DFT-r2SCAN predicts that selenium-doped In2O3 (Ia-3) with [Se_In] = 1.9×10²¹ cm⁻³ (6.25% of that sublattice) (ordered neutral dopants, site CN = 6 (O neighbors), undoped-host lattice (r2SCAN), site sym. 1, w/o SOC) (remark: the same calculation in HSE06 missed its lab check; another form is close in energy, and other methods may prefer it) has a rigid-band blue shift of the absorption edge of the undoped host at the same electron density of 1.716 eV, a rigid-band conductivity effective mass of the pure host at the same free-electron density of 0.463 mₑ and an unscreened plasmon energy of the undoped host at matched electron density in the rigid-band approximation (RBA) of 2.38 eV.
LAK on r2SCAN geometries predicts that S-doped GaSb (F-43m, 2.7×10²⁰ cm⁻³, 1.56% of Sb sites substituted) (ordered neutral dopants, r2SCAN+rVV10 lattice parameters of the pristine host, spin-orbit coupling neglected) (remark: the same calculation in HSE06 missed its lab check; the sampled k-points may miss some valleys) has an upward shift of the absorption onset energy (pristine host, same electron density, uniform neutralising background) of 0.384 eV, an electron optical mass in the jellium-doped pure host at equal carrier density of 0.162 mₑ and a bare plasma energy of the jellium-doped host at the same electron density of 1.53 eV.
HSE06 on r2SCAN geometries gives P-doped CdTe (F-43m, 4.5×10²⁰ cm⁻³, 3.12% of Te sites substituted) (ordered neutral dopants, r2SCAN+rVV10 lattice parameters of the pristine host, spin-orbit coupling neglected) (remark: this method missed its lab check) a doping-induced increase in optical bandgap of 0.212 eV, a hole optical mass of 0.601 mₑ and an unscreened free-carrier plasma energy of 1.02 eV.
LAK on r2SCAN geometries predicts that bromine-doped R3m InGaZnO4 with a dopant concentration of 3.1×10²¹ cm⁻³ (6.25% of the oxygen sites) (Ga and Zn on distinct layers, neutral supercell dopants, site coordinated by 1 Ga + 3 Zn, host r2SCAN lattice constants, 3m site symmetry, SOC neglected) (remark: the same calculation in HSE06 missed its lab check; the structure may be peculiar to so small a cell) has a rigid-band blue shift of the absorption edge of the undoped host at the same electron density of 1.960 eV, a rigid-band conductivity effective mass of the pure host at the same free-electron density of 0.646 mₑ and an unscreened plasmon energy of the undoped host at matched electron density in the rigid-band approximation (RBA) of 2.56 eV.